First-principles data

## gaseous Re(OH)4, name: tetrahydroxorhenium
PBE0-D3(BJ)//ωB97X-D3(BJ) results
remark: not checked against measurements; a ground state's spin is unsure
electron affinity (adiabatic): 1.56 eV
VDE of the anion: 2.07 eV

## gaseous (CH3)2NCHCH3
ωB97M-V//ωB97X-D3(BJ) results
remark: not checked against measurements; the ion is at best metastable
electron affinity (adiabatic): -0.35 eV

## gaseous Ga(SiMe3), name: (trimethylsilyl)gallium
ωB97M-V//ωB97X-D3(BJ) results
remark: not checked against measurements
electron affinity (adiabatic): 0.45 eV

## gaseous ZnH(OMe), name: hydrido(methoxo)zinc
r2SCAN-D4//ωB97X-D3(BJ) results
remark: not checked against measurements; the ion is at best metastable
electron affinity (adiabatic): 0.05 eV
VDE of the anion: 0.93 eV

## gaseous CH3NCNCH3
ωB97M-V//ωB97X-D3(BJ) results
remark: not checked against measurements; the ion is at best metastable
electron affinity (adiabatic): -0.59 eV

## gaseous CH3CNCH(CH3)2
ωB97M-V//ωB97X-D3(BJ) results
remark: not checked against measurements
electron affinity (adiabatic): 0.70 eV

## gaseous C4H2, name: butadiyne
ωB97M-V//ωB97X-D3(BJ) results
remark: the ion is at best metastable
electron affinity (adiabatic): -0.35 eV

## gaseous BCl3(NHMe2), name: trichloro(dimethylamine)boron
PBE0-D3(BJ)//ωB97X-D3(BJ) results
remark: not checked against measurements; the ion is at best metastable; a dipole-bound anion wouldn't show in this basis
AEA (anion consists of loosely bound fragments): -0.41 eV

## gaseous ZrCl2(NC4H8), name: dichloro(pyrrolidino)zirconium
ωB97M-V//ωB97X-D3(BJ) results
remark: not checked against measurements
electron affinity (adiabatic): 0.83 eV

## gaseous Nb(O)H, name: hydridooxoniobium
ωB97M-V//ωB97X-D3(BJ) results
remark: not checked against measurements; a ground state's spin is unsure
electron affinity (adiabatic): 1.08 eV
VDE of the anion: 1.20 eV

## gaseous SiH(NHtBu), name: (tert-butylamido)hydridosilicon
CCSD(T)//ωB97X-D3(BJ) results
remark: not checked against measurements; more diffuse functions might bind the anion more; the ion is at best metastable
electron affinity (adiabatic): -0.01 eV
VDE of the anion: 0.16 eV

## gaseous Si(iPr)3, name: triisopropylsilicon
ωB97M-V//ωB97X-D3(BJ) results
electron affinity (adiabatic): 1.15 eV